Formula & Symmetry & Theory & Surface energy γ [J m⁻²] \\
\hline
Mg$_3$BeGa$_5$ (11$\bar{2}$0) surface & P$\bar{6}$2m, No. 189 & r²SCAN & 0.84 \\